CoTeI, neutral Te-on-I antisite in a sheet, 36-atom cell
functional: HSE03
calculated ε(lowest unoccupied) − ε(highest occupied): 0.000 eV
net spin magnetization integrated over the cell: 3.067 μB
maximum site-projected spin moment: 0.906 μB

Ti2V2N (P4/mmm, tetragonal)
functional: HSE06 hybrid DFT
bulk elastic modulus: 215 GPa

YbBr2 (ytterbium dibromide) (Pnnm, orthorhombic), (110)-oriented surface, 9.3 Å film
functional: sX-LDA
remark: 4f levels left out
E_vac − E_VBM: 8.15 eV

Sn4Sb3AsS2Te8 (Cm, monoclinic)
functional: rev-vdW-DF2
D_calc: 6.124 g/cm3
mean nearest-neighbour distance: 2.979 angstrom
unit cell dimension a: 34.94 angstrom
lattice constant b: 4.280 angstrom
lattice parameter c: 7.421 angstrom
angle between the a and c axes of the conventional cell: 102.2 deg

Mg2IrInO6 (R3, rhombohedral), ruthenium replacing iridium, 1 in 4
functional: LC-ωPBE
remark: not the ground state
calculated largest spacing between adjacent energy levels near the Fermi level: 6.934 eV
calculated ε(lowest unoccupied) − ε(highest occupied): 6.934 eV
net spin magnetization integrated over the cell: 9 μB
maximum site-projected spin moment: 1.970 μB

Ag2HgSiSSe3 (Cm, monoclinic), bromine replacing sulfur, 1 in 4
functional: HSE06 hybrid DFT
calculated largest spacing between adjacent energy levels near the Fermi level: 0.860 eV
calculated ε(lowest unoccupied) − ε(highest occupied): 0.000 eV

SiSn (I-4m2, tetragonal)
functional: r2SCAN meta-GGA
unit cell dimension a: 4.235 angstrom
lattice parameter c: 30.19 angstrom

(001)-oriented UPb2TeO8 surface (P2_1/c, monoclinic), 7.9 Å film
functional: r2SCAN meta-GGA
E_vac − E_VBM: 6.18 eV

(100)-oriented V2Pd3 surface (Cmcm, orthorhombic), 13.5 Å film
functional: SevenNet-l3i5 (machine-learned potential)
surface energy σ: 1.38 J m⁻²

RhCu2Al4 (Cmmm, orthorhombic), neutral vacant aluminum site (12-fold site), 42-atom cell, from the pure elements
functional: MACE-MPA-0 (machine-learned potential)
defect formation energy: 1.81 eV

(101)-oriented Rh2CuAl3 surface (P4/mmm, tetragonal), 11.2 Å film
functional: OFR2
work function Φ: 4.07 eV

(11-20)-oriented MgIr2Zn6 surface (R-3m, rhombohedral), 3.6 Å film
functional: HSE06 hybrid DFT
work function Φ: 3.87 eV

(110)-oriented IrSbAs surface (P2_1/c, monoclinic), 8.5 Å film
functional: r²SCAN+D3(BJ)-ATM
work function Φ: 4.66 eV

CrAs2 (Cmc21), (110) surface, 8.8 Å film
functional: rMS-RPBEl
magnetic moment per atom: 0.81 μB per atom

(110)-oriented YRhPdIn surface (F-43m, cubic), 7.0 Å film
functional: r2SCAN meta-GGA
work function Φ: 3.71 eV

Cs4CdFeF8 (Cmmm)
functional: DFT-LDA
maximum site-projected spin moment: 3.772 μB